Computed values

Fe2Ir2Co2GaSi in P-4m2 was studied in LDA, where its lowest optical phonon at the zone centre (negative if imaginary) equals 89.45 cm⁻¹.